Task: estimate the r²SCAN with HSE06 band edges result for an iron substitutional on carbon (Fe_C) in Si₂CN₄ in Aea2, no. 41 (remark: such peaks were too low in GaN; this method missed its lab check on levels).
Answer: emission peak if radiative (hole capture at charge -1) 2.46 eV

Q: What does r²SCAN+rVV10 with HSE06 band edges give for a tantalum substitutional on antimony (Ta_Sb) in BiSbTe₃ in P2/m, no. 10 (ordered alloy) (remark: an unsure finite-size correction; a charge may not be stable; such peaks were too low in GaN; this method missed its lab check on levels)?
A: The emission peak if radiative (hole capture at charge +1) is 0.31 eV.

Q: What does r²SCAN with HSE06 band edges give for P on O's site in tetragonal PbTiO3 in P4mm (on the 2c site with 2 Ti neighbours at a mean 1.97 Å) (remark: such peaks were too low in GaN; this method missed its lab check on levels)?
A: The emission peak if radiative (electron capture at charge 0) is 1.11 eV.

Task: estimate the r²SCAN with HSE06 band edges result for a nickel substitutional on germanium (Ni_Ge) in quartz-type GeO₂ (remark: such peaks were too low in GaN; this method missed its lab check on levels).
Answer: emission peak if radiative (electron capture at charge 0) 2.18 eV

Task: estimate the r²SCAN with HSE06 band edges result for a cerium substitutional on strontium (Ce_Sr) in tausonite (SrTiO₃) (remark: such peaks were too low in GaN; not checked against measurements).
Answer: emission peak if radiative (hole capture at charge +1) 1.17 eV

Q: What does r²SCAN with HSE06 band edges give for a vanadium substitutional on boron in cubic BAs (remark: such peaks were too low in GaN; this method missed its lab check on levels)?
A: The emission peak if radiative (hole capture at charge -1) is 0.98 eV.

Q: What does r²SCAN with HSE06 band edges give for Mo on Zn's site in zinc-blende ZnS in F-43m (remark: such peaks were too low in GaN)?
A: The emission peak if radiative (hole capture at charge 0) is 1.66 eV.

Task: estimate the r²SCAN with HSE06 band edges result for a rhodium substitutional on gallium (Rh_Ga) in Ga₃AlP₄ in P4̄3m, no. 215 (ordered alloy) (remark: a lower state may be missing; such peaks were too low in GaN).
Answer: emission peak if radiative (electron capture at charge +1) 1.38 eV

Q: What does r²SCAN with HSE06 band edges give for an iridium substitutional on barium (Ir_Ba) in rhombohedral BaTiO₃ in R3m, no. 160 (remark: such peaks were too low in GaN)?
A: The emission peak if radiative (electron capture at charge +3) is 1.24 eV.

Q: What does r²SCAN+rVV10 with HSE06 band edges give for a hafnium substitutional on magnesium (Hf_Mg) in Mg₃CdTe₄ in P4̄3m, no. 215 (ordered alloy) (remark: such peaks were too low in GaN)?
A: The emission peak if radiative (hole capture at charge +1) is 1.24 eV.

Q: What does r²SCAN+rVV10 with HSE06 band edges give for a bismuth-for-aluminum substitution in tetragonal Al2SbAs in P-4m2 (alloy with an ordered atomic arrangement) (remark: such peaks were too low in GaN)?
A: The emission peak if radiative (electron capture at charge +1) is 0.60 eV.

Q: What does r²SCAN+rVV10 with HSE06 band edges give for Zr on Zn's site in MgZnSe2 in P-4m2 (an ordered alloy) (remark: such peaks were too low in GaN)?
A: The emission peak if radiative (hole capture at charge +1) is 1.21 eV.

Q: What does r²SCAN+rVV10 with HSE06 band edges give for an iridium substitutional on germanium (Ir_Ge) in Ge₄SeS₃ in P1̄, no. 2 (ordered alloy, Wyckoff 2i, site coordination 2 S + 1 Se, d_avg = 2.48 Å) (remark: a charge may not be stable; such peaks were too low in GaN)?
A: The emission peak if radiative (electron capture at charge 0) is 0.59 eV.

Task: estimate the r²SCAN with HSE06 band edges result for an iridium substitutional on titanium (Ir_Ti) in Pb₂ZrTiO₆ in R3m, no. 160 (remark: such peaks were too low in GaN).
Answer: emission peak if radiative (electron capture at charge 0) 1.48 eV

Task: estimate the r²SCAN+rVV10 with HSE06 band edges result for a tin substitutional on selenium (Sn_Se) in orthorhombic Sb₂Se₃ in Pnma, no. 62 (Wyckoff position 4c, coordinated by 3 Sb at an average distance of 2.87 Å) (remark: such peaks were too low in GaN).
Answer: emission peak if radiative (hole capture at charge +3) 0.38 eV

Q: What does r²SCAN with HSE06 band edges give for Fe on Dy's site in cubic Dy2O3 (on the 8a site with 6 O neighbours at a mean 2.28 Å) (remark: such peaks were too low in GaN; this method missed its lab check on levels)?
A: The emission peak if radiative (hole capture at charge -1) is 2.46 eV.